First-principles data

ωB97X-D3(BJ) gives the reactant complex of the gas-phase ligand exchange ZrH3Cl + AlH3 → ZrH4 + AlH2Cl (singlet) a bond order (Mayer) of the additional H···Al bonding interaction between the reactants of 0.63 and a Hirshfeld charge of the first reactant fragment of -0.12 e.